amorphous InGaZnO4 generated with a cooling rate of 270 K/ps, O atom (bonded to 2 In and 1 Ga; 3.14 Å from the defect) at an O vacancy (charge 0; the missing O was bonded to 2 In and 2 Zn; nearest metals Zn at 1.5 Å, Zn at 1.9 Å, In at 1.9 Å, In at 2.4 Å and Ga at 3.5 Å)
functional: LAK on r2SCAN geometries
remark: such values missed their lab check; a learned potential made the glass
oxygen-17 quadrupolar coupling C_Q: 4.26 MHz